First-principles data

Calculations on a surface Hf atom (bonded to 6 O, and to O of the adsorbate; 1.6 Å below the adsorbate-free surface's top heavy atom) beside the adsorbed product of the step O-GaEt2* + H2O → O-GaEt(OH)* + C2H6 (earlier: GaEt3 binds at O-H and loses Et as C2H6) on (-111)-oriented monoclinic HfO2 after surface hydroxylation (2.3 × 10¹⁴ terminal and 2.3 × 10¹⁴ bridging OH groups/cm²) (coverage 0.76 per nm²) with HSE06 ΔSCF on r2SCAN+rVV10 geometries (remark: its lab check passed, but had no case like this; its calibration, in a metal, may not carry over; the product may have lower forms; less sure for a transition metal in a compound) yield a core-level Hf 4f7/2 binding energy (from the vacuum level of the adsorbate-free surface, calibrated to one measured line) of 21.47 eV. With HISS, we obtain for C-site S near the boundary between SiO2 and polar-face 4H-SiC (1.2 Å into the 4H-SiC from interface 1, the Si face, (0001), of 4H-SiC against SiO2, at a site bonded to 4 Si) (remark: one site in one model; the same calculation in HSE06 missed its lab check) an effective correlation energy U (charge +1) of 0.04 eV. With HSE06 hybrid DFT, we obtain for interstitial Ru in Dy2O3 (Ia-3) (with the pure elements as reservoirs) (remark: a lower state may be missing; a hybrid suits this metal reservoir poorly; the guest's 4f shell is frozen; not checked against measurements) a formation energy with Fermi level at valence band top (charge 0) of 5.00 eV and a formation energy with Fermi level at valence band top (charge -2) of 14.78 eV. Calculations on the band of the antisymmetric Si-O stretch of O bonded to two Si (mixed with the O-C stretch of CH3 bonded to O; one mode per cell) at the reacting site after the step O-H* + Si(nPr)(OMe)3 → O-Si(OMe)3* + C3H8 on OH-terminated amorphous SiO2 (4.1 OH nm⁻²) (1.5 nm² cell) with DFT (PBEsol) (remark: one small patch, and a learned potential made the glass; the product may have lower forms) yield a mean length of the stretching bonds of 1.624 Å. With DFT (PBEsol), we obtain for the band of the rock of CH3 bonded to Si (the highest in wavenumber of 3 such; 3 modes per cell) at the reacting site after the step O-H* + SiMe3(NMe2) → O-SiMe3* + HNMe2 on fully OH-passivated Si(111) (one group on each first-layer atom) (1.2 nm² cell) (remark: not checked against measurements; an idealized termination; the product may have lower forms) an infrared intensity (per cell, field normal to the surface) of 69 km/mol. Calculations on I adsorbed on clean InP(110), coverage 2.7 nm⁻² (1.47 nm² cell) with r2SCAN+rVV10 (remark: a rebuilt layer, which a real surface needn't reach; from a provisional projection) yield a mean ICOHP of the intact back bonds to P before the modification (surface In bonded to 1 I of the added atoms) of -4.62 eV and a mean ICOHP of the intact back bonds to P after the modification (surface In bonded to 1 I of the added atoms) of -4.57 eV. Calculations on the reaction O-Sn(tBu)(NMe2)2* + H2O → O-Sn(tBu)(NMe2)(OH)* + HNMe2 (co-reactant's ligand exchange; following O-H* + Sn(tBu)(NMe2)3 → O-Sn(tBu)(NMe2)2* + HNMe2; the grafted Sn is bonded to one O and one OH of the surface) on hydroxylated β-Ga2O3(010) with 5.8 terminal and 5.8 bridging OH/nm² (1.37 nm² cell) with transition-state theory on r2SCAN+rVV10 (remark: this method missed its lab check on barriers; a higher saddle may lie on the way; a lower path may exist; the barrier may be largely the molecule's release from another site) yield a log10 of the rate of crossing the barrier in s⁻¹ (from the gas at 1 Torr, per free site, 100 °C) of 1.1, a log10 of the rate of crossing the barrier in s⁻¹ (from the gas at 1 Torr, per free site, 200 °C) of 1.3, a log10 of the rate of crossing the barrier in s⁻¹ (from the gas at 1 Torr, per free site, 300 °C) of 1.5, a log10 of the rate of crossing the barrier in s⁻¹ (from the gas at 1 Torr, per free site, 400 °C) of 1.7, a log10 of the rate constant of crossing the barrier in s⁻¹ (from the adsorbed state, 100 °C) of 1.3 and a log10 of the rate constant of crossing the barrier in s⁻¹ (from the adsorbed state, 200 °C) of 3.9. Calculations on a ferroelectric o-phase (Pca21) Hf0.5Zr0.5O2 (001) layer between two grounded Mo (110) contacts (8 cation planes thick, ordered alloy, at -2% biaxial strain, bcc Mo strained to fit the film, abrupt single-domain model, polarization counted from cubic fluorite) with PBEsol on r2SCAN+rVV10 geometries (remark: the same calculation in r2SCAN+rVV10 missed its lab check; includes any change in the interface's bonding) yield a change in the electron barrier on polarization switching (pointing away from the electrode minus toward it) of -0.24 eV. Calculations on the reaction Ru(chd)(CO)3(g) + 4/3 O3(g) → Ru(s) + C6H6(g) + 3 CO2(g) + H2O(g) (chd: 1,3-cyclohexadiene) with ωB97M-V with measured sublimation enthalpies (remark: this method missed its lab check) yield a reaction enthalpy at 298 K of -12.64 eV. With HSE06 ΔSCF, we obtain for a Si atom (bonded to 3 O at 1.59 to 1.85 Å and 1 Ga at 2.51 Å; 1.8 Å from the defect's centre; 0.9 Å into the amorphous SiO2 from the interface) at an N vacancy (charge +1; 0.6 Å into the GaN from the interface) in a stack of SiO2-on-GaN heterostructure with (1-100) substrate orientation (remark: atoms' shifts narrowly missed their lab check; one small model of the interface; atoms move off their sites; the frozen core made Si's shifts 12% too large in test molecules) a core-level Si 2p binding-energy shift (relative to the same atom without the defect) of 0.81 eV. Calculations on AlTi (P4/mmm, no. 123) (L10 structure, in shear on (110) along [1-10], other stresses relaxed) with RPBE (remark: the same calculation in r2SCAN missed its lab check) yield an ideal shear strength (first peak of the true stress) of 6.70 GPa. With HISS, we obtain for the complex formed by tin on the indium site and a vacant zinc site in ZnGaInO4 (P2/m, no. 10) (with its cations ordered, on the In site with 6 O neighbours at a mean 2.19 Å, net spin 1 μB at charge 0 and 0 μB at charge -1) (remark: one charge is never the lowest (negative U)) a mass-weighted displacement ΔQ between the charge states (0/-1) of 4.23 amu^½ Å and a largest displacement of an atom between the charge states (0/-1) of 0.29 Å. With RPBE, we obtain for Co occupying Al sites at the coincidence-lattice interface of RuAl(110) against Si-terminated SiC(111) of the 3C polytype (one solute atom per 1.64 nm², matched at 13:20 surface cells, rotated by 16.1°, SiC strained by 0.8% and -1.3%) (remark: the same calculation in r2SCAN missed its lab check; an idealized interface, with no sites tried inside the SiC) a Rice-Wang change in the work of separation per solute atom (negative if embrittling) (solute on the RuAl fracture surface) of 0.71 eV. With ωB97X-D3(BJ), we obtain for the protonolysis reaction Ta(CH3)3Cl2(g) + CH3CH2OH(g) → Ta(CH3CH2O)(CH3)3Cl(g) + HCl(g) an activation entropy at 298 K and 1 bar (from separated reactants, singlet path) of -182.2 J/(mol K) and a zero-point contribution to the activation enthalpy (from separated reactants, singlet path) of -5.4 kJ/mol. Calculations on vanadium (V, which isn't a vacancy) on Zn's site in ZnTe (F-43m) with DD-RSH-CAM (remark: spin-orbit coupling matters here, and is left out; less sure for a partly filled d or f shell; a charge may not be stable; this method missed its lab check) yield a transition level above valence band (0/-1) of 2.77 eV and a transition level below conduction band (0/-1) of 0.04 eV. With r2SCAN meta-GGA, we obtain for BaF2 (Fm-3m, no. 225) (fluorite-type structure, in shear on (001) along [110], other stresses relaxed) a volume change (at 21% shear strain) of 0.2 %. With RPBE, we obtain for chlorine on the aluminum site in Al2Pt (Fm-3m, no. 225) (remark: not checked against measurements) a formation energy relative to that of Cl's most stable site (extreme Pt-rich limit, where a native defect costs no energy) of 0.62 eV. With r2SCAN meta-GGA, we obtain for a Zn atom (bonded to 4 O; 2.90 Å from the defect) at interstitial H (charge +1; as a hydroxyl; nearest metals Zn at 2.2 Å, Zn at 2.4 Å, Zn at 2.6 Å, Zn at 2.7 Å and In at 2.8 Å) in amorphous indium-zinc oxide (1:5 In:Zn) (remark: not checked against measurements; a learned potential made the glass; without the cell's charged background, about 0.2 eV higher per unit of positive charge; with the core hole its sign may differ) an initial-state Zn 1s binding-energy shift (relative to its element's mean in the defect-free film) of 0.13 eV and an initial-state Zn 1s binding-energy shift (relative to the same atom without the defect) of -0.02 eV. Calculations on the reaction Si-O + HCl → Si-Cl + H-O of one molecule with one Si-O bond in borosilicate glass (BSG) with 4 B atoms per 15 Si atoms (Si30B8O72 cell) (at one 1.61 Å bond picked as typical, with the attacked Si bonded to 4 O, and the leaving O to 2 Si at an angle of 144° to the bond) with transition-state theory on r2SCAN+rVV10 (remark: not checked against measurements; the glass is a bond-switching model; rough, as the saddle's unstable mode wasn't resolved; no tunnelling or back reaction) yield a log10 of the prefactor in s⁻¹ (including the zero-point term, 900 °C) of 11.2. Calculations on GaP:Ge (F-43m, N_Ge = 7.7×10²⁰ cm⁻³, 3.12% of P sites) (periodic array of neutral dopants, at the undoped r2SCAN lattice, no spin-orbit coupling) with r2SCAN meta-GGA (remark: not checked against measurements) yield a Fermi level below the valence band edge (undoped host with as many holes in jellium) of 0.215 eV. With rev-vdW-DF2, we obtain for the band of the antisymmetric C-H stretch of CH3 bonded to Si (6 modes per cell) at the reacting site after the step O-H* + SiMe3(NMe2) → O-SiMe3* + HNMe2 on hydroxyl-terminated hexagonal La2O3(0001) with a surface OH density of 10.0 nm⁻² (1.2 nm² cell) (remark: one of several forms of this termination; the product may have lower forms) a mean length of the stretching bonds of 1.105 Å. Calculations on the gas-phase dissociative ionization e⁻ + Mg(OH)(hfac) → Mg(hfac)⁺ + OH + 2 e⁻ (hfac: hexafluoroacetylacetonato) with r2SCAN-D4//ωB97X-D3(BJ) (remark: not checked against measurements) yield a thermochemical threshold energy at 0 K of 11.45 eV. Calculations on the complex formed by manganese on the gallium site and a hydrogen interstitial defect in wurtzite GaN (P63mc, no. 186) (net spin 3 μB at charge +2 and 4 μB at charge +1) with DD-r2SCAN (remark: the pair isn't bound at some charges; such values missed their lab check) yield a relaxation energy (charge +2, from the geometry of charge +1) of 0.58 eV, a Huang Rhys factor (charge +2, from the geometry of charge +1) of 14, an effective phonon energy (charge +2, along the +2/+1 configuration coordinate) of 36 meV, a relaxation energy (charge +1, from the geometry of charge +2) of 0.74 eV, a Huang Rhys factor (charge +1, from the geometry of charge +2) of 17 and an effective phonon energy (charge +1, along the +2/+1 configuration coordinate) of 39 meV. Calculations on an aluminum interstitial defect in c-BP (charge +2, 1 unpaired electron, no free-carrier scattering, 1e20 defects/cm³, 300 K, relaxation-time approximation) with r2SCAN + T-matrix and Boltzmann transport (remark: this method missed its lab check on dopants that give free carriers; leaves out scattering by the defect's spin or reorientation; the force constants are rough; sensitive to a small gap between the defect's levels) yield a phonon frequency (below which 50% of the heat is carried) of 3.6 THz and a phonon mean free path (below which 50% of the heat is carried) of 950 nm.